First-principles data

We ran r2SCAN+rVV10 on Y2SBr2 (No. 166) and found that its net moment is 0.00 μB per atom.
We ran r2SCAN+D4 on HgAsO3 (No. 162) and found that its net moment is 0.00 μB per atom.
When WO2I2 (I4/mmm) is calculated with optB86b-vdW, the net moment is 0.00 μB per atom.
We ran r2SCAN meta-GGA on NbBeSi (No. 129) and found that its net moment is 0.00 μB per atom.
When KBi2O2F3 (No. 129) is calculated with r2SCAN meta-GGA, the net moment is 0.00 μB per atom.
We ran r2SCAN meta-GGA on NaCa4(BO3)3 (No. 6) and found that its net moment is 0.00 μB per atom.
We ran r2SCAN+rVV10 on TlC2O2 (No. 2) and found that its net moment is 0.00 μB per atom.
When KBa(N3)2F (No. 140) is calculated with r2SCAN+rVV10, the net moment is 0.00 μB per atom.
We ran r2SCAN+rVV10 on AgSb2Se3Br (No. 12) and found that its net moment is 0.00 μB per atom.
When PdCuCd2 (No. 225) is calculated with GGA-PBEsol, the net moment is 0.00 μB per atom.
We ran r2SCAN+D3 on BeC2H6 (Ibam) and found that its net moment is 0.00 μB per atom.
When Mg3Pt2Be3 (No. 166) is calculated with r2SCAN meta-GGA, the net moment is 0.00 μB per atom.
We ran r2SCAN+U on LiCo2AlO4 (No. 7) and found that its net moment is 0.00 μB per atom.
When Cs2TlAlF6 (No. 225) is calculated with r2SCAN meta-GGA, the net moment is 0.00 μB per atom.
We ran r2SCAN meta-GGA on ScTaO3F2 (C2/c) and found that its net moment is 0.00 μB per atom.
When CdICl (No. 156) is calculated with r2SCAN+rVV10, the net moment is 0.00 μB per atom.